* Er2Os (010) surface [#62]: r²SCAN surface energy 1.26 J/m²
* BMg3N3 [#194]: r²SCAN energy of the cheapest swap of two unlike atoms 2.60 eV
* CdCu2Y2 [#127]: r²SCAN bulk modulus 73 GPa
* Mg2Si2Y [#164]: r²SCAN bulk modulus 63 GPa
* Ba3In2O6 (101) surface [#139]: DD-RSH-CAM, as a correction to r2SCAN ionisation energy by DD-RSH-CAM 5.43 eV, electron affinity by DD-RSH-CAM 2.28 eV
* Ba7Cu24ZrO32 [P1]: GGA-PBEsol volume 14.2 Å³ per atom
* IrMn3Sc2 [#12]: r²SCAN energy of formation -0.47 eV per atom
* Ag8In3 (105) surface [#11]: r²SCAN work function 4.34 eV
* Cu2NaO2 [#62]: r²SCAN volume 11.8 Å³ per atom
* In2O4Sr [#62], carriers: electrons: HSE electron mass in HSE06, in the lightest direction 0.26 mₑ, electron mass in HSE06, in the heaviest direction 0.30 mₑ, assured density-of-states mass of the electrons in HSE06 0.27 mₑ, complexity factor of the electrons in HSE06 1, assured complexity factor of the electrons in HSE06 1, least vertical distance from the electrons' band to the next, near its edge, in HSE06 1.67 eV
* PdSeTe [#156], scheme: MBD-FI, parts: layers: HSE06+TS (on r2SCAN+rVV10's structures) exfoliation energy in HSE06+TS 42.2 meV/Å²
* Bi8MoNi8Pr7 [#216]: HSE density 9.44 g/cm³, energy above competing phases 107 meV/atom